DFT results

r²SCAN run on α-Al₂O₃ in R3̄c, no. 167, vacancy–yttrium defect pair (V_O–Y_Al), q = 0 (remark: the vacancy's electrons may be shared out unevenly) finished: Bader charge of Al (one atom 2.3 Å from the defect's centre) = 1.42 e, Bader charge of O (one atom 2.3 Å from the defect's centre) = -1.63 e, Bader charge of Al (one atom 2.4 Å from the defect's centre) = 2.44 e, Bader charge of O (one atom 2.4 Å from the defect's centre) = -1.63 e, Bader charge of Al (one atom 2.5 Å from the defect's centre) = 2.40 e, Bader charge of O (mean over 2 atoms 2.5 Å from the defect's centre) = -1.60 e
r²SCAN on r²SCAN+rVV10 geometries run on AlN(0001), with three F for every four top Al atoms, surface Al atom (bonded to 3 N and F; 1.8 Å below the adsorbate-free surface's top heavy atom) beside intact adsorbed HF, coverage 1.00 per nm² (remark: the slab has an unscreened polarization field; partly dissociated, with a bond stretched by over 18%; a bond of the surface opens) finished: Bader charge of Al (ground state) = 2.42 e, Bader charge of Al (with the core hole, counting its charge) = 2.67 e